First-principles data

ωB97M-V/SMD//B3LYP-D4 with no outer waters and a literature proton hydration energy predicts that the reaction [Ag(C3H4N2)(H2O)2]⁺ ⇌ [Ag(C3H4N2)(OH)] + H2O + H⁺ in aqueous solution (ligand, in any protonation state: imidazole) (remark: this method missed its lab check; the method's mean absolute error on like measurements is 4.1 log units) has a pKa at 25 °C of 8.3 and a standard Gibbs energy of reaction at 25 °C of 47.5 kJ/mol.